Simulation summary

Calculations on trigonal Ta₂CO [P3m1, #156] with DFT-r2SCAN yield a density of 11.91 g/cm³, a mean distance to the nearest neighbour of 2.011 Å, a lattice constant a of 3.217 Å, a lattice constant c of 6.067 Å and a mean distance from the O site to its 4 nearest neighbours of 2.196 Å. With DFT-PBEsol, we obtain for rhombohedral ordered In₀.₂₅Ga₀.₇₅As₀.₅Sb₀.₅ [R3m, #160] a density of states within about 0.2 eV of the Fermi level of 0.034 states/eV per atom. Calculations on Nb2CSb MAX phase [P63/mmc] with LAK yield a density of states within about 0.2 eV of the Fermi level of 0.522 states/eV per atom. Calculations on rhombohedral Al₅PBi₂Sb₂ [R3m, #160] (+1.6% biaxial strain in the (0001) plane) with DFT (LDA) (remark: without LO-TO splitting) yield a top optical phonon of 413 cm⁻¹.